DFT results

Compound  System  Functional  Remark  ⁶⁹Ga isotropic hyperfine coupling [MHz]  Ga-69 dipolar hyperfine constant A_dip (A∥ = A_iso + 2A_dip) [MHz]
wurtzite GaN  Fe–H complex (Fe_Ga–Hᵢ), charge +1, spin 5/2, about C3v symmetry, nucleus: Ga with 4 N at 1.94 to 1.95 Å, 3.32 Å from the atom with the most spin, mean of 6 alike  DFT-HSE06  the isotropic part lacks core polarization  8.30  1.31